r2SCAN predicts that K3NaMo2O8 (P-3m1) has a Mo–O nearest-neighbor distance of 1.76 Å, a Na–O nearest-neighbor distance of 2.37 Å and a K–O nearest-neighbor distance of 2.53 Å.